Computed values

compound & symmetry & system & theory & me* [m_0] \\
\hline
TiSiC2 & P63mc, #186 & +0.75% uniaxial strain along [11-20] & r²SCAN & 0.69 \\
scheelite lutetium niobate & - & +0.8% biaxial strain in the (001) plane & GGA-PBEsol & 2.04 \\
PbMgS2 & P3m1, #156 & at 4 GPa & r²SCAN & 0.51 \\
SrMn2O8 & P-3m1, #164 & - & r2SCAN+D3(BJ) & 1.75 \\